Computed values

1. Al3Hf2 (Fdd2): r2SCAN meta-GGA D_calc 8.12 g/cm3, energy above the lowest-energy combination of other phases 20 meV atom⁻¹, atomisation energy per atom 5.22 eV atom⁻¹, D(EF) 0.45 per eV per atom [lab value: density 8.036 g/cm³ (X-ray)]
2. NiTaO4 (I41md): r2SCAN+U volume per atom 10.7 Å³/atom